TaWMo4Al2 in R-3m by r2SCAN -> density of states within about 0.2 eV of the Fermi energy 0.847 states/eV per atom
Ca₅Ga (110) surface in P4/mmm, No. 123, 10.6-Å-thick slab by PBEsol -> density of states within about 0.2 eV of the Fermi energy 1.021 states/eV per atom
In2CuAu3Sn3 in P3m1, (11-20) surface, 4.6 Å film by HSE06 (remark: doubtful) -> density of states within about 0.2 eV of the Fermi energy 0.367 states/eV per atom
Sc₅GeTe₄ (100) surface in I4/m, No. 87, 18.2-Å-thick slab by HSE03 -> density of states within about 0.2 eV of the Fermi energy 0.431 states/eV per atom
CmPd₃, (111) surface slab, ~7 Å thick by r2SCAN (remark: not the ground state) -> density of states within about 0.2 eV of the Fermi energy 0.327 states/eV per atom, DOS spin polarization near E_F 19.98 %, maximum atom-resolved spin moment 6.598 μ_B
PdAu4Ag3, (100) film, about 10 Å thick ({110} on the underlying tetragonal axes), with Li for the outermost Ag by PBEsol -> density of states within about 0.2 eV of the Fermi energy 0.304 states/eV per atom
TiMoSi₄ (001) surface in C2/m, No. 12, 21.2-Å-thick slab by HSE06 -> density of states within about 0.2 eV of the Fermi energy 0.355 states/eV per atom
Ag₂Cu₃, (101) surface slab, approximately 8 Å thick, with Ti on the outermost Ag sites by HSE12 -> density of states within about 0.2 eV of the Fermi energy 0.285 states/eV per atom, DOS spin polarization near E_F 0.93 %, maximum atom-resolved spin moment 1.663 μ_B
CaCo₂P₂ (100) surface in P4/nmm, No. 129, 7.7-Å-thick slab by LDA -> density of states within about 0.2 eV of the Fermi energy 0.805 states/eV per atom
MgHf4In5 in P4/mmm, (101) surface, 9.2 Å film by HSE06 -> density of states within about 0.2 eV of the Fermi energy 0.568 states/eV per atom
Nb₃Au (110) surface in P4/mmm, No. 123, 9.5-Å-thick slab by PBEsol (remark: doubtful) -> density of states within about 0.2 eV of the Fermi energy 1.063 states/eV per atom
Pu₂Rh₂In (100) surface in P4/mbm, No. 127, 3.7-Å-thick slab by PBEsol -> density of states within about 0.2 eV of the Fermi energy 3.755 states/eV per atom, DOS spin polarization near E_F 84.49 %, maximum atom-resolved spin moment 4.787 μ_B
Mg₂Ga₂Al₃ in C2/m, No. 12 by HSE06 -> density of states within about 0.2 eV of the Fermi energy 0.236 states/eV per atom
Sr2Sn2Bi in Cmmm, (110) surface, 4.4 Å film by vdW-DF -> density of states within about 0.2 eV of the Fermi energy 1.142 states/eV per atom
Cr₃Al₄ (100) surface in I4/mmm, No. 139, 4.5-Å-thick slab by MVS (remark: doubtful) -> density of states within about 0.2 eV of the Fermi energy 0.445 states/eV per atom, DOS spin polarization near E_F 9.69 %, maximum atom-resolved spin moment 3.939 μ_B
AuAg₄In, (100) surface slab, roughly 13 angstroms thick, using the ordered phase's crystallographic axes by PBEsol -> density of states within about 0.2 eV of the Fermi energy 0.282 states/eV per atom
AgCuSb in P4/nmm, (100) surface, 12.5 Å film by LDA -> density of states within about 0.2 eV of the Fermi energy 0.352 states/eV per atom
YPdNiIn (110) surface in F4̄3m, No. 216, 7.0-Å-thick slab by HSE06 -> density of states within about 0.2 eV of the Fermi energy 0.529 states/eV per atom
TaRu₅ (101̄0) surface in P6̄2m, No. 189, 8.2-Å-thick slab by PBEsol -> density of states within about 0.2 eV of the Fermi energy 1.238 states/eV per atom
Y₂PdGa (110) surface in P4/mmm, No. 123, 12.4-Å-thick slab by HSE06 (remark: doubtful) -> density of states within about 0.2 eV of the Fermi energy 0.504 states/eV per atom
La₂NiGa₆ (111) surface in Fm3̄m, No. 225, 5.1-Å-thick slab by BEEF-vdW -> density of states within about 0.2 eV of the Fermi energy 0.719 states/eV per atom
LaPdSn (101̄0) surface in P6̄2m, No. 189, 6.6-Å-thick slab by HISS (remark: doubtful) -> density of states within about 0.2 eV of the Fermi energy 0.551 states/eV per atom
ordered Sr₃In₀.₅Al₀.₅ (100) surface in I4/mmm, No. 139, 8.6-Å-thick slab by PBEsol -> density of states within about 0.2 eV of the Fermi energy 0.940 states/eV per atom
MgRuRhSi (110) surface in F4̄3m, No. 216, 8.4-Å-thick slab by BEEF-vdW (remark: doubtful) -> density of states within about 0.2 eV of the Fermi energy 0.582 states/eV per atom
Ti₃Sn (100) surface in I4/mmm, No. 139, 4.0-Å-thick slab by PBEsol -> density of states within about 0.2 eV of the Fermi energy 1.279 states/eV per atom
Rh₂In₂Sn, (101̄0) surface slab, slab thickness of about 8 Å, indexed in the ordered cell, In atoms nearest the surface replaced with Al by r2SCAN (remark: doubtful) -> density of states within about 0.2 eV of the Fermi energy 0.470 states/eV per atom
TiBi₂ (101) surface in I4/mcm, No. 140, 8.9-Å-thick slab by r2SCAN -> density of states within about 0.2 eV of the Fermi energy 0.681 states/eV per atom
ZrIrAs (112̄0) surface in P6̄m2, No. 187, 4.3-Å-thick slab by r2SCAN -> density of states within about 0.2 eV of the Fermi energy 0.588 states/eV per atom
MgYPdAu, (110) surface slab, ~12 Å thick by vdW-DF3-opt2 -> density of states within about 0.2 eV of the Fermi energy 0.616 states/eV per atom
AlSn₄ (001) surface in Ccce, No. 68, 6.6-Å-thick slab by EV93 -> density of states within about 0.2 eV of the Fermi energy 0.569 states/eV per atom
Ti₃Ru in Immm, No. 71 by r2SCAN -> density of states within about 0.2 eV of the Fermi energy 1.006 states/eV per atom, mean Fermi speed 2.734 10⁵ m/s
Sc₃RhNi₂Sn₃, (101̄0) surface slab, slab thickness of about 13 Å, indexed in the ordered cell, Sc atoms nearest the surface replaced with Hf by HSE06 -> density of states within about 0.2 eV of the Fermi energy 0.480 states/eV per atom